Simulation summary

Q: What does GGA-PBEsol give for GdLaAg4Sn4 in P4mm (-1% biaxial strain in the (110) plane)?
A: The magnetic moment is 0.7 μB per atom.

Q: What does r2SCAN+rVV10 give for MgVO3 in Cmcm?
A: The magnetic moment is 0.2 μB per atom.

Q: What does r²SCAN give for CoPtPdAg in Pmmm?
A: The magnetic moment is 0.7 μB per atom.

Q: What does GGA-PBEsol give for orthorhombic FeIrPdNi in Pmmm?
A: The magnetic moment is 1.2 μB per atom.